Computed values

Formula; Space group; Case; Method; Remark; Volume change per As atom relative to the pure host [Å3]
tungsten; Im-3m; ordered alloy formed by replacing 1 out of every 16 W atoms with As, neutral W15As cell of symmetry Pm-3m; r²SCAN; good to about 1 Å³; -1.6